DFT results

When the (110) surface of FePt5Zn4 (space group P4/mmm) (7.9 Å film) is calculated with r²SCAN, the net spin moment is 0.4 μ_B/atom.